crystal  case  theory  remark  result
gas-phase reaction Al(CH3)3 → Al(CH2)(CH3) + CH4  -  transition-state theory on ωB97M-V//PBE0-D3(BJ) with Lindemann falloff  this method missed its lab check on main-group rates  log10 of the rate constant in s⁻¹ (300 °C, in 100 Pa of N2) -16.7
bare TiN(100) surface  Al atom (bonded to 3 C, and to N of the surface) of intact adsorbed AlEt3, at a coverage of 0.86/nm²  r2SCAN+rVV10  -  shortest bond length Al-C 2.00 Å; longest bond length Al-C 2.06 Å; bond length Al-N (to the surface) 1.93 Å; height above the adsorbate-free surface's top heavy atom 2.0 Å